First-principles data

- γ-TeO2, under uniaxial strain of -3.6% in the [100] direction, other dimensions fixed: r2SCAN meta-GGA nearest-neighbor distance averaged over all atoms 1.877 Å, minimum distance from Te to its nearest neighbors 1.856 Å, longest Te bond length in the first coordination shell 2.202 Å
- monoclinic Cu2SiS3, +1.8% shear, axes [010] and [100]: HSE06 hybrid DFT nearest-neighbor distance averaged over all atoms 2.178 Å, minimum distance from S to its nearest neighbors 2.089 Å, longest S bond length in the first coordination shell 2.394 Å
- In4Al2P3Sb3 in P3m1, +1.6% uniaxial strain along [11-20], other dimensions held: r2SCAN meta-GGA nearest-neighbor distance averaged over all atoms 2.582 Å, minimum distance from Al to its nearest neighbors 2.369 Å, longest Al bond length in the first coordination shell 2.679 Å
- CuAg2GeS4 in I-4, #82, in the Ag2CuSiS4 lattice: r2SCAN meta-GGA nearest-neighbor distance averaged over all atoms 2.295 Å, mean distance d_avg of the 4 nearest atoms from the Ge site 2.225 Å
- Pd2Pt2Co in I4mm, #107, in the CoPt2Ni2 lattice: DFT (PBEsol) nearest-neighbor distance averaged over all atoms 2.539 Å, mean distance d_avg of the 12 nearest atoms from the Pd site 2.620 Å
- Ni4InGe3 in Im-3m, on the lattice of Ni4AlGe3: r2SCAN meta-GGA nearest-neighbor distance averaged over all atoms 2.515 Å, mean distance d_avg of the 8 nearest atoms from the In site 2.515 Å
- WZrN in P31m, #157, in the TiWN lattice: r2SCAN meta-GGA nearest-neighbor distance averaged over all atoms 2.056 Å, mean distance d_avg of the 3 nearest atoms from the Zr site 2.151 Å
- SnGe4 in Imma, #74, (100) biaxial strain, ε∥ = +2.4%, ε⊥ = 0: r2SCAN meta-GGA nearest-neighbor distance averaged over all atoms 2.549 Å, minimum distance from Sn to its nearest neighbors 2.652 Å, longest Sn bond length in the first coordination shell 2.659 Å